Simulation summary

Crystal & Symmetry & System & Functional & Remark & Result \\
\hline
dissociation of adsorbed SiH$_2$F$_2$ into adsorbed SiHF$_2$ and an adsorbed H atom on Si-terminated MnP-type RhSi(011) (axes b < a < c) & - & - & rev-vdW-DF2 & not checked against measurements & energy change of the surface reaction, each species adsorbed on its own -0.92 eV \\
reaction Ru(dmbd)(CO)3* → Ru(CH3C(CH2)C(CH2)CH2)(CO)3* + H* on Ru/Si-terminated CsCl-type RuSi(110) & - & dmbd: 2,3-dimethylbutadiene & harmonic transition-state theory on rev-vdW-DF2 & this method missed its lab check on barriers & log10(k$_f$/s⁻¹) at 200 °C 2.5; log10(k$_f$/s⁻¹) at 300 °C 4.2; log10(k$_f$/s⁻¹) at 400 °C 5.5; 300 °C reverse rate constant per site at unit coverages, log10(k/s⁻¹) -4.4; log10 of the reaction probability per gas-surface collision at 300 °C -6.6 \\
Pca2_1 ZrO$_2$ (011) slab in vacuum (12 cation layers) & - & c-axis polarization, per 38 Å² cell: 1 extra F⁻ on the positive side, 1 F in place of O on the negative side & one-shot HSE06 on r2SCAN+rVV10 orbitals and geometries & not checked against measurements; the k-mesh can miss a band edge & ionisation energy of the positively polarised face 8.91 eV; ionization energy of the negative polar surface 6.82 eV; EA of the positively polarized surface 3.90 eV; χ (P⁻ surface) 1.82 eV; calculated band gap E$_g$ (counting any surface states) 5.01 eV \\
zinc-blende AlAs & F-43m & B on As's site, charge -2, no free-carrier scattering, 1e20 defects/cm³ & HSE06 (partly with r2SCAN force constants) + T-matrix and Boltzmann transport & the same calculation in r2SCAN missed its lab check on dopants that give free carriers; the defect's scattering is probably a little low & lattice thermal conductivity κ$_L$ at 200 K 72.4 W/mK; lattice thermal conductivity κ$_L$ at 400 K 40.2 W/mK; lattice thermal conductivity κ$_L$ at 600 K 27.9 W/mK \\
the reaction 13/4 [AlCl3]2(g) + TiI4(g) + 13/2 H2(g) → Al3Ti(s) + 13/4 AlCl2I(g) + 1/4 AlI3(g) + 13 HCl(g) & - & - & CCSD(T) with measured sublimation enthalpies and rev-vdW-DF2's formation energy of the solid & - & ΔH(298 K) of reaction 16.52 eV \\
Rh(111) (clean surface) & - & O atom (bonded to N) of intact adsorbed NO, θ = 1.01 nm⁻² & RPBE ΔSCF on r2SCAN+rVV10 geometries & not checked against measurements & O 1s CLS relative to O coordinated to 2 H in an isolated H$_2$O molecule, with the pre-adsorption surface work function added -4.19 eV \\
interstitial O in amorphous In-Ga-Zn oxide (In:Ga:Zn = 1:3:2) & - & charge -2, as an oxide ion, with O bonded to Zn at 1.96 Å, In at 2.01 Å, In at 2.17 Å & r2SCAN meta-GGA & a learned potential made the glass & largest harmonic vibrational wavenumber with only the defect atoms free to move 618 cm^-1; Bader charge q$_{Bader}$ of that O -1.29 e \\
molecule of C$_6$H$_5$NO$_2$ in an aqueous environment & - & singlet, protonated at ring N; ligand, in any protonation state: picolinate & ωB97M-V/SMD//B3LYP-D4 with no outer waters & - & E(HOMO) -10.221 eV; E(LUMO) (may correspond to a diffuse state) -0.222 eV; solvation energy ΔE$_{solv}$ in implicit solvent -129.1 kJ/mol; magnitude of the dipole moment 16.20 D \\
Mo(110) (clean surface) & - & surface Mo atom (bonded to 10 Mo, and to Cl of the adsorbate; 0.1 Å above the adsorbate-free surface's top heavy atom; one of 4 alike) beside intact adsorbed TaCl5, θ = 0.89 nm⁻² & PBEsol ΔSCF on r2SCAN+rVV10 geometries & its lab check passed, but had no case like this; at best metastable, as a reacted form is lower & Mo 3d5/2 core-level binding energy (CLBE, Fermi-level reference, aligned to one measured peak) 227.74 eV; molybdenum 3d5/2 core-electron binding energy shift (ΔCEBE) from the same level in the substrate -0.15 eV \\
a 4-atom Ru cluster on TiN(111), with a full layer of O in the places of the next N, and H on one O in three & - & unreacted with the surface & r2SCAN+rVV10 & this method missed its lab check; rests on an intact structure that is metastable against reacting with the surface; the flat form may be barely stable, or a saddle; its magnetic state differs between methods; an idealized termination & energy of the heaped or upright form less the flat-lying form -1.50 eV \\
SiH$_2$Cl$_2$* dissociation to SiHCl$_2$* + H* on Si-terminated PtSi(011) (cell axes ordered b < a < c) & - & - & optB88-vdW//rev-vdW-DF2 & not checked against measurements & energy change of the surface reaction, each species adsorbed on its own -1.26 eV \\
gaseous Ru(CO)(PMe3) & - & name: carbonyl(trimethylphosphine)ruthenium & ωB97M-V//ωB97X-D3(BJ) & a ground state's spin is unsure & cation relaxation energy (E$_{relaxed}$ − E$_{neutral}$ geometry) -0.25 eV; energy change of the anion on relaxation from the neutral geometry -0.21 eV \\